Calculated properties

1. substitutional Zn on the Al site at the Σ5 (210)[001] symmetric tilt grain boundary in L1₂-ordered Al3Sc, one Al atom replaced by solute per 1.12 nm² of GB, 1.3 Å from the boundary plane: r2SCAN meta-GGA (remark: not checked against measurements) E_seg vs. substitutional solute in bulk Al3Sc (E_seg < 0: segregation favored) -0.31 eV
2. Mn-for-Sc substitution at the coincidence-site-lattice interface of Al3Sc(111) with O-terminated α-quartz SiO2(0001), solute occupying an Sc site 1.1 Å from the interface plane, one per 0.87 nm², surface cells matched 3:4, rotated by 30°, SiO2 strained 1.7% and 1.7%: r2SCAN meta-GGA (remark: not checked against measurements; an idealized interface, with no sites tried inside the SiO2; the partner has distorted; a lower structure may exist) E_seg vs. substitutional solute in bulk Al3Sc (E_seg < 0: segregation favored) 0.01 eV
3. substitutional Sc on Al sites at the Al3Sc(111)/TaN(0001) interface (WC-type TaN, Ta-terminated), interface area per antisite atom 0.87 nm², commensurate at 1:4 surface cells, 0° twist, TaN strains -1.6% / -1.6%: r2SCAN meta-GGA (remark: not checked against measurements; an idealized interface, with no sites tried inside the TaN) solute binding energy at the most stable site relative to a substitutional site in bulk Al3Sc, negative if bound 0.13 eV